Simulation summary

Formula & Symmetry & Theory & Result \\
\hline
KRbSn2S2O & C2/m & HSE06 & mean O–neighbor distance (2 nearest neighbors) 2.009 Å; mean S–neighbor distance (2 nearest neighbors) 2.557 Å \\
RaIrPtSe4O2 & C2 & r2SCAN & mean O–neighbor distance (2 nearest neighbors) 2.024 Å; mean Se–neighbor distance (2 nearest neighbors) 2.469 Å \\
Al$_{6}$OS$_{2}$Se$_{6}$ & Imm2 & HSE06 & mean O–neighbor distance (2 nearest neighbors) 1.694 Å \\